* HfSnS₃Te (space group P3m1, no. 156): rVV10 elastic modulus C33 35.56 GPa, elastic modulus C44 4.32 GPa, Poisson's ratio νH in the Hill approximation 0.325
* GaSb3N3As (space group P3m1): PET-OMAD-S (machine-learned potential) (remark: without LO-TO splitting) highest optical phonon frequency at Γ 531 cm^-1
* Nb₃Ru (space group Fm3̄m, no. 225), at 15 GPa: CHGNet 0.3.0 (machine-learned potential) frequency of the lowest Γ-point optical mode (negative values denote imaginary frequencies) 91.10 cm^-1
* Mn₂PtNi₉ (space group P3̄m1, no. 164): DFT-PBEsol energy relative to the composition-weighted average of MnNi₃ and PtNi₃ in their Pm3̄m forms 17.15 meV atom⁻¹, Poisson's ratio νH in the Hill approximation 0.293, polycrystalline longitudinal sound velocity 5.742 km/s, transverse sound velocity vt of the polycrystalline aggregate 3.108 km/s, elastic-constant Debye temperature TD 462.4 K
* Hf₂CN₄ (space group P3̄m1, no. 164): r2SCANh+SOC calculated band gap Eg 3.5 eV
* NaLu₂NbO₆ (space group R3, no. 146): DFT-HSE06 (remark: doubtful) me* 2.67 m₀
* C15 ZrCo₂ (space group Fd3̄m, no. 227), -1.6% uniaxial strain parallel to [001]: WC DOS near EF (about ±0.2 eV) 1.257 states/eV per atom
* CsAg₂Cl₃ (space group Immm, no. 71): r2SCAN+D3(BJ)-ATM+SOC E_form -1.2 eV per atom
* GaIn₃As₄ (space group P2/m, no. 10): PET-MAD-S 1.6 (machine-learned potential) E_form 0.0 eV per atom
* Sr₂MnSnO₆ (space group I4/m, no. 87): r2SCAN+rVV10 atomic volume 12 Å^3/atom
* Ni₄Ag₄Ge (space group I4/mmm, no. 139): optB88-vdW DOS near EF (about ±0.2 eV) 0.939 states/eV per atom, spin polarisation near the Fermi level -26.34 %, largest single-site spin moment (m_max) 0.161 Bohr magnetons
* Mg₄Co₃PtSb₄ (space group P4̄3m, no. 215): DFT (LDA) (remark: doubtful: it includes the strain energy of another functional's geometry) energy relative to the composition-weighted average of MgCoSb and MgPtSb in their F4̄3m forms 0.421 meV atom⁻¹
* Ba₄SeTe₃ (space group Cmmm, no. 65): N12 (remark: doubtful: it includes the strain energy of another functional's geometry) E_form -1.7 eV per atom
* La₄Lu₃ScO₁₂ (space group P1̄, no. 2): DFT-HSE06 calculated band gap Eg 6.1 eV
* AgCu₂Pt (space group I4̄m2, no. 119): PET-OMat-S (machine-learned potential) frequency of the lowest Γ-point optical mode (negative values denote imaginary frequencies) 124.2 cm^-1
* ZnInAlS4 (space group I-4): DFT-PBEsol calculated band gap Eg 2.1 eV